{"compound": "WN", "space_group": "Pm-3m", "system": "interstitial Ta", "method": "r2SCAN", "Bader charge of Ta [e]": 1.97, "magnetic moment of Ta [μB]": 0, "relaxation volume [Å³]": 9.3, "shortest Ta-N distance [Å]": 2.14}
{"compound": "excess Ta atom in non-crystalline Ni60Nb40", "system": "relaxed from the largest voids, mean over sites", "method": "r2SCAN", "remark": "a learned potential made the glass", "Bader charge of Ta (at rest) [e]": 0.72, "Bader volume of Ta (at rest) [Å³]": 15.1, "magnetic moment of Ta (at rest) [μB]": 0, "distance from Ta to its nearest atom (at rest) [Å]": 2.43}
{"compound": "bare (110)-oriented tantalum surface", "system": "surface Ta atom (bonded to 10 Ta, and to Cl and Al of the adsorbate; 0.1 Å above the adsorbate-free surface's top heavy atom; one of 2 alike) beside the adsorbed product of the step AlCl3 → AlCl2* + Cl*, coverage 0.81 per nm²", "method": "r2SCAN on r2SCAN+rVV10 geometries", "remark": "the product may have lower forms", "Bader charge of Ta (ground state) [e]": 0.16, "Bader charge of Ta (with the core hole, counting its charge) [e]": -0.59, "range of the initial-state Ta 4f7/2 shifts over the like atoms (highest less lowest) [eV]": 0.16}
{"compound": "structurally distorted (100)-oriented cubic TaN with a bare surface", "system": "surface Ta atom (bonded to 5 N, and to N of the adsorbate; 0.5 Å below the adsorbate-free surface's top heavy atom; one of 3 alike) beside intact adsorbed Hf(NEtMe)4, coverage 0.65 per nm²", "method": "r2SCAN on r2SCAN+rVV10 geometries", "remark": "the thin slab distorts; the surface is metastable, as it has a lower form", "Bader charge of Ta (ground state) [e]": 1.85, "Bader charge of Ta (with the core hole, counting its charge) [e]": 1.34, "range of the initial-state Ta 4f7/2 shifts over the like atoms (highest less lowest) [eV]": 0.25}
{"compound": "Co", "space_group": "P63/mmc", "system": "cleavage through a sheet of Ta on Co sites in the (0001) plane, 4.78 Ta per nm² or 1 per 4 primitive cells of the plane, neutral cell, cut between atomic planes 1.98 Å apart, with Ta in the crystal before cleaving", "method": "PBEsol", "Bader charge of Ta [e]": 1.10, "shortest Ta-Co distance [Å]": 2.457, "magnetic moment of Ta [μB]": 0.41, "expansion normal to the sheet [Å]": 0.18}
{"compound": "α-cristobalite SiO2(101) slab with single (Q3) silanols at a coverage of 4.9 nm⁻²", "system": "Ta atom (in C8H23N4Ta; bonded to 4 N, and to O of the surface) of the adsorbed product of the step O-Ta(NMe2)4* + H → O-Ta(NMe2)3(NMeCH2)* + H2 (earlier: Ta(NMe2)5 binds at O-H and loses NMe2 as HNMe2), coverage 0.61 per nm²", "method": "r2SCAN on r2SCAN+rVV10 geometries", "remark": "the product may have lower forms", "Bader charge of Ta (ground state) [e]": 2.53, "Bader charge of Ta (with the core hole, counting its charge) [e]": 2.23, "local spin moment of Ta (ground state) [μB]": 0.28, "local spin moment of Ta (with the core hole) [μB]": 0.64, "adsorbate's gain of Bader electrons with the core hole (which overstates the charge transfer)": 0.17}
{"compound": "orthorhombic Mo2C (molybdenum carbide)", "space_group": "Pbcn", "system": "Ta interstitial migration, axes a < c < b", "method": "r2SCAN", "Bader charge of Ta (at the transition state) [e]": 0.85, "magnetic moment of Ta (at the transition state) [μB]": 0, "relaxation volume (at the transition state) [Å³]": 20.3, "shortest Ta-C distance (at the transition state) [Å]": 2.24, "shortest Ta-Mo distance (at the transition state) [Å]": 2.37}
{"compound": "trigonal intermetallic Ni2Al3", "space_group": "P-3m1", "system": "Ta replacing Al, the lowest of the inequivalent sites", "method": "r2SCAN", "Bader charge of Ta [e]": 1.10, "magnetic moment of Ta [μB]": 0, "relaxation volume [Å³]": 5.6, "shortest Ta-Ni distance [Å]": 2.44, "shortest Ta-Al distance [Å]": 2.81}